{"compound": "β-SiC", "system": "[110] axis strained uniaxially by -1%", "lab value": "unstrained SiC (3C, F-43m): hole mass = 0.45 m_e", "method": "PBE+D3", "remark": "doubtful", "direction-averaged hole mass mh (harmonic mean) [m_0]": 0.501, "strain energy per atom [meV/atom]": 1.496, "axial stress under uniaxial loading (tensile positive) [GPa]": -4.656}
{"compound": "Hf2TiN3", "space_group": "P-3m1", "method": "rev-vdW-DF2", "remark": "doubtful: it includes the strain energy of another functional's geometry", "formation energy from the elements [eV/atom]": -2.1}
{"compound": "CuTaW2", "space_group": "P4mm", "method": "GGA-PBEsol", "Debye temperature (elastic) [K]": 340.1}
{"compound": "CaCd2P2", "space_group": "P-3m1", "system": "constrained to the CaZn2P2 lattice", "method": "r²SCAN+D3(BJ)", "direction-averaged hole mass mh (harmonic mean) [m_0]": 0.235}